First-principles data

Pd<sub>6</sub>BBi<sub>2</sub> (Fm-3m, #225) by DFT-r2SCAN => elastic constant (C11) 158 GPa, elastic constant (C12) 119 GPa, elastic constant (C44) 19.4 GPa
C<sub>12</sub>H<sub>16</sub>GaNO<sub>5</sub>W (P-1, #2) by r2SCAN+rVV10 => electrons per atom (filled shells, Ga 4p) 1.7, band centre from the valence band top (filled shells, Ga 4p) -2.27 eV, electrons per atom (filled shells, W 5d) 5.2, band centre from the valence band top (filled shells, W 5d) -2.03 eV, electrons per atom (filled shells, C 2p) 2.7, band centre from the valence band top (filled shells, C 2p) -5.04 eV